| Formula | System | Theory | Remark | Initial-state contribution to the Zn 1s binding energy shift from the average over Zn atoms in the defect-free film [eV] | Change in the atom's initial-state Zn 1s binding energy on introducing the defect [eV] |
|---|---|---|---|---|---|
| amorphous In-Ga-Zn oxide (In:Ga:Zn = 1:3:6) | Zn atom (bonded to 4 O; 3.61 Å from the defect) at interstitial H (charge -1; as H on metal; nearest metals Zn at 1.6 Å, In at 2.2 Å, Zn at 2.6 Å, Ga at 2.7 Å and Ga at 3.1 Å) | r2SCAN | not checked against measurements; a learned potential made the glass; usually not the lowest form at this charge; includes a lasting rearrangement of the glass; without the cell's charged background, about 0.2 eV higher per unit of positive charge; with the core hole its sign may differ | 0.14 | -0.02 |
| amorphous indium zinc oxide with an atomic In:Zn ratio of 1:2 | Zn atom (bonded to 5 O; 3.63 Å from the defect) at interstitial H (charge +1; as a hydroxyl; nearest metals Zn at 2.5 Å, In at 2.6 Å, Zn at 2.6 Å, Zn at 2.6 Å and In at 3.0 Å) | r2SCAN | not checked against measurements; a learned potential made the glass; includes a lasting rearrangement of the glass; without the cell's charged background, about 0.2 eV higher per unit of positive charge; with the core hole its sign may differ | 0.15 | -0.07 |
| amorphous Ga-Zn oxide (Ga:Zn = 1:5) | Zn atom (bonded to 4 O; to 5 O without the defect; 3.90 Å from the defect) at an O vacancy (charge 0; the missing O was bonded to 4 Zn; nearest metals Zn at 1.5 Å, Zn at 1.7 Å, Zn at 2.4 Å, Zn at 2.9 Å and Zn at 3.0 Å) | r2SCAN | not checked against measurements; a learned potential made the glass; includes a lasting rearrangement of the glass; with the core hole its sign may differ | -0.17 | 0.11 |
| amorphous gallium zinc oxide with an atomic Ga:Zn ratio of 1:2 | Zn atom (bonded to 5 O; 3.16 Å from the defect) at an O vacancy holding one H (charge -1; as H on metal; the missing O was bonded to 1 Ga and 3 Zn; nearest metals Zn at 1.3 Å, Ga at 1.7 Å, Zn at 2.0 Å, Zn at 2.1 Å and Zn at 3.2 Å) | r2SCAN | not checked against measurements; a learned potential made the glass; it may ionize in a larger cell; metals trap two of the electrons, and in HSE06 such forms are almost never as stable as charge +1; without the cell's charged background, about 0.2 eV higher per unit of positive charge; with the core hole its sign may differ | -0.43 | 0.10 |